DFT results

## monoclinic As1 Nb2 P5 Ta2 V2 (Cm)
AM05 results
remark: doubtful: it includes the strain energy of another functional's geometry
enthalpy of mixing ΔH_mix from the Cm end members Ta2Nb4AsP5 and Ta2V4AsP5: 14.58 meV atom⁻¹

## monoclinic As1 Nb3 P5 Ta2 V1 (Cm)
DFT (LDA) results
remark: doubtful: it includes the strain energy of another functional's geometry
enthalpy of mixing ΔH_mix from the Cm end members Ta2Nb4AsP5 and Ta2V4AsP5: 16.48 meV atom⁻¹